Computed values

crystal, theory, result
Σ13(320) tungsten grain boundary in its second structural variant, r2SCAN, E_GB 2.806 J m-2; excess free volume 0.308 Å
Σ3(112) Ir GB with N inserted in cavity 1, r2SCAN, excess free volume 0.509 Å; specific grain boundary resistance 0.543 fΩ m²
"Al substituting for Si on the film side of the interface between Si and amorphous Ti0.50Si0.50 (sample 6, site 5, coordinated by 6 Ti and 2 Si)", a tunnelling model on HSE06+SOC, log10 of the specific contact resistivity in Ω·cm² -8.29
oxygen adsorbed on Os(0001) after dosing 7 L O2 at 400 K, BEEF-vdW (VASP), incremental adsorption energy per atom for the last O atoms -1.65 eV; mean adsorption energy of oxygen -2.12 eV
"As hopping along Si³⁺-NH(for O)-Si³⁺ at a Si(110)/SiO2 interface, model G (across 4: Si-O-Si 125°)", "HSE06 (VASP, on a learned potential's structure, mesh: 2, spin orbit: False)", formation energy E_f relative to the atom in bulk crystalline Si 5.22 eV
sulfur diffusing across site 13 along the 136° Si³⁺-O-Si⁴⁺ bridge at the SiO2/Si(110) interface (model C), HSE06, activation barrier E_a for the diffusion jump 1.41 eV
"sample 11 of the contact of amorphous Ti0.50Si0.50 on silicon with Si replaced by In at plane 3, site 1 (4 Si neighbours)", HSE06+SOC, energy change on segregation from the bulk -0.82 eV; electron Schottky barrier shift Δφ_Bn 0.178 eV
H3Si–SiH3 bond insertion by GeH(NH2), r²SCAN (Psi4), E(TS) − E(separated reactants) for insertion 52.07 kJ mol⁻¹
a Σ3(112) grain boundary in W with H in hole 1 and H in hole 3, "LDA (CP2K, on a learned potential's structure, f shell: True)", specific grain boundary resistance 1.098 fΩ m²
a Σ27(115) grain boundary in Co with O in hole 1, "r²SCAN (our DFT code, grain ang: 17, mesh ang: 45, relaxed ang: 9)", mean segregation energy ΔE_seg per point defect -1.02 eV; E_GB 0.2 J m-2
O adlayer formed by exposing a monolayer of Pd on Au(111) to 30 langmuir of O2 at 200 K, kinetic Monte Carlo on the mean of r²SCAN and BEEF-vdW, O adatom coverage 0.24 ML
oxygen adsorbed on Co(0001) after dosing 100 L O2 at 250 K, kinetic Monte Carlo on r²SCAN (VASP), O adatom coverage 0.34 ML
O_ads on Ir(111) covered with one monolayer of Tc (strain = +4.5%), "r²SCAN (our DFT code, free layers: 2, k points: 12, layers: 4)", O adsorption energy at 1/4 ML coverage -4.20 eV; differential O adsorption energy from 1/4 to 1/2 ML -3.84 eV
oxygen on a +1% strained rhenium (0001) surface with a layer of technetium just beneath the top atomic layer, the mean of r²SCAN and BEEF-vdW, O adsorption energy at 1/4 ML coverage -3.63 eV; energy of surface–subsurface layer interchange in the presence of chemisorbed O -0.21 eV/atom
Σ = 11 (113) boundary in rhodium with silicon segregated to the large-volume substitutional site, r2SCAN, mean segregation energy ΔE_seg per point defect -0.36 eV; excess free volume 1.01 Å
P-doped W Σ3(112) GB (substitution at the open site), "r²SCAN (VASP, on a learned potential's structure, cutoff ev: 450, mesh ang: 32, semicore: True)", mean segregation energy ΔE_seg per point defect -0.9 eV